DFT-r2SCAN gives an isolated Cu impurity in intermetallic Fe3Co4Zn (No. 123) a binding energy of the copper–vacancy complex of 0.07 eV. DFT-r2SCAN predicts that a dilute Cu solute in TaW3 (Cmcm) has a binding energy of the copper–vacancy complex of 0.63 eV.